rock-salt WN: theory against experiment

Lattice constant a. Calculations give 4.343 Å with DFT-r2SCAN, 4.311 Å with DFT-PBEsol, 4.358 Å with DFT-PBE and 4.285 Å with DFT (LDA). In the lab it is 4.12 Å (cubic, powder X-ray diffraction).